Simulation summary

[r2SCAN] BeCaO₂ (space group Pna2₁): net spin moment = 0.00 Bohr magnetons per atom
[r2SCAN] CrIr₂Zn (space group P6₃/mmc): net spin moment = 0.00 Bohr magnetons per atom
[r2SCAN+rVV10] SiF (space group P-3m1): net spin moment = 0.00 Bohr magnetons per atom
[r2SCAN] Dy₂S₃ (space group R-3c) (remark: 4f moments left out): net spin moment = 0.00 Bohr magnetons per atom